Rh-In compound RhIn2 (Cmc2_1), uniaxial strain ε = +1.5% along [001] by PBEsol → electronic density of states near the Fermi level (within about 0.2 eV) 0.411 states/eV per atom, strain energy 0.810 meV atom⁻¹, σ (uniaxial, tension positive) 0.773 GPa
Zn4SSe2Te (Cmmm) by LDA+U+SOC → electronic density of states near the Fermi level (within about 0.2 eV) 0.263 states/eV per atom
Nb-Pd compound NbPd (P4/nmm) by HSE06 → electronic density of states near the Fermi level (within about 0.2 eV) 0.588 states/eV per atom, average vF 4.408 10⁵ m/s
niobium sulfide Nb2S (P4/nmm), +3% strain along [110], no Poisson relaxation by r²SCAN+D3(BJ) → electronic density of states near the Fermi level (within about 0.2 eV) 0.625 states/eV per atom, strain energy 14.41 meV atom⁻¹, σ (uniaxial, tension positive) 8.669 GPa
Nb-Mo compound NbMo6 (R-3m) by r²SCAN+SOC → electronic density of states near the Fermi level (within about 0.2 eV) 0.487 states/eV per atom
Ta3Ru (Immm) by HISS → electronic density of states near the Fermi level (within about 0.2 eV) 0.340 states/eV per atom, average vF 6.230 10⁵ m/s
molybdenum manganese oxide MoMn2O6 (P-31m) by r²SCAN+rVV10 → electronic density of states near the Fermi level (within about 0.2 eV) 0.196 states/eV per atom, spin polarisation in the vicinity of the Fermi level 35.27 %, highest spin moment of any atom 2.967 Bohr magnetons
Heusler Ni2MgSb by r²SCAN+SOC → electronic density of states near the Fermi level (within about 0.2 eV) 0.401 states/eV per atom, average vF 6.499 10⁵ m/s
Ru-Au-Zn-Sn compound RuAuZnSn (F-43m) by r2SCAN → electronic density of states near the Fermi level (within about 0.2 eV) 0.704 states/eV per atom, average vF 4.811 10⁵ m/s
Hf2Ag (I4/mmm) by BEEF-vdW → electronic density of states near the Fermi level (within about 0.2 eV) 0.432 states/eV per atom, average vF 4.579 10⁵ m/s
NbO (niobium(II) oxide) (Pm-3m), (110)-plane biaxial strain: +2% by r²SCAN+D3(BJ) → electronic density of states near the Fermi level (within about 0.2 eV) 0.351 states/eV per atom, strain energy 14.91 meV atom⁻¹, average of the two in-plane principal stresses (tension taken as positive) 9.440 GPa
Mo-Pd compound MoPd4 (I4/m) by PBEsol → electronic density of states near the Fermi level (within about 0.2 eV) 0.815 states/eV per atom, isotropic shear modulus μ (Hill approximation) 94.79 GPa, polycrystalline Young's modulus (Hill) 250.5 GPa, C11 337.9 GPa, C12 164.4 GPa, C13 194.4 GPa
fcc copper by HSEsol → electronic density of states near the Fermi level (within about 0.2 eV) 0.219 states/eV per atom, average vF 14.86 10⁵ m/s
Hf-V compound HfV5 (Cmmm), same cell size and shape as NbV5 by BLYP → electronic density of states near the Fermi level (within about 0.2 eV) 1.669 states/eV per atom
cadmium zinc lead antimonide CdZnPb2Sb4 (I-4) by HSE06 → electronic density of states near the Fermi level (within about 0.2 eV) 0.032 states/eV per atom
Pt-Cu compound Pt5Cu (P-62m) by HSE06 → electronic density of states near the Fermi level (within about 0.2 eV) 1.194 states/eV per atom
HgAuBi2As2 (Pm) by r2SCAN (remark: doubtful: this method may have relaxed the cell to another structure than the given one) → electronic density of states near the Fermi level (within about 0.2 eV) 0.329 states/eV per atom
Ta-W-Ti compound Ta2W4Ti (R-3m) by WC → electronic density of states near the Fermi level (within about 0.2 eV) 0.973 states/eV per atom
L12 Ni3Ge (Pm-3m) by PBEsol+SOC → electronic density of states near the Fermi level (within about 0.2 eV) 0.601 states/eV per atom
YHfZr2N (P4/mmm) by HSE06 → electronic density of states near the Fermi level (within about 0.2 eV) 0.807 states/eV per atom
Zr-Ti-Pd compound ZrTiPd (P4/nmm), (001) biaxial strain, ε∥ = +1.6%, ε⊥ = 0 by rev-vdW-DF2 → electronic density of states near the Fermi level (within about 0.2 eV) 0.839 states/eV per atom, strain energy 7.838 meV atom⁻¹, average of the two in-plane principal stresses (tension taken as positive) 4.437 GPa
Sc2ZnPd (Fm-3m) by PBEsol → electronic density of states near the Fermi level (within about 0.2 eV) 0.639 states/eV per atom, average vF 4.560 10⁵ m/s, unscreened plasma energy averaged over polarisation directions 4.630 eV, orientation-averaged ρλ product 11.63 10⁻¹⁶ Ω m²
alpha-elemental tin (Fd-3m) by MS-B86bl → electronic density of states near the Fermi level (within about 0.2 eV) 0.068 states/eV per atom
titanium ruthenium molybdenum carbide Ti2RuMoC4 (P2/m) by r2SCAN → electronic density of states near the Fermi level (within about 0.2 eV) 0.301 states/eV per atom
In2Au4SbBi (Fmmm) by PBEsol (remark: doubtful) → electronic density of states near the Fermi level (within about 0.2 eV) 0.461 states/eV per atom
Ba2SrCa (Cmmm) by r2SCAN → electronic density of states near the Fermi level (within about 0.2 eV) 1.213 states/eV per atom, unscreened plasma energy averaged over polarisation directions 2.291 eV, orientation-averaged ρλ product 33.72 10⁻¹⁶ Ω m²
Sr-Sn compound SrSn5 (P6/mmm), same cell size and shape as SrIn5 by LDA → electronic density of states near the Fermi level (within about 0.2 eV) 0.417 states/eV per atom
Ba-Cd-In compound BaCdIn3 (I-4m2), uniaxial strain ε = +2% along [100] by PBEsol → electronic density of states near the Fermi level (within about 0.2 eV) 0.363 states/eV per atom, strain energy 1.402 meV atom⁻¹, σ (uniaxial, tension positive) 0.737 GPa
strontium nickel gold nitride Sr2NiAuN (P4/mmm) by LDA → electronic density of states near the Fermi level (within about 0.2 eV) 0.460 states/eV per atom
Zr-Fe-Au compound ZrFe4Au (F-43m) by PBEsol → electronic density of states near the Fermi level (within about 0.2 eV) 1.041 states/eV per atom, spin polarisation in the vicinity of the Fermi level -47.43 %, highest spin moment of any atom 1.987 Bohr magnetons
NbS (niobium(II) sulfide) (P-6m2) by PBEsol → electronic density of states near the Fermi level (within about 0.2 eV) 0.594 states/eV per atom, average vF 5.852 10⁵ m/s, unscreened plasma energy averaged over polarisation directions 6.217 eV, basal-plane Drude plasma energy ħω_p 5.625 eV, unscreened plasma frequency along c 7.257 eV, orientation-averaged ρλ product 7.957 10⁻¹⁶ Ω m²
ReTiSSe3 (P3m1) by LDA → electronic density of states near the Fermi level (within about 0.2 eV) 0.865 states/eV per atom, highest spin moment of any atom 0.000 Bohr magnetons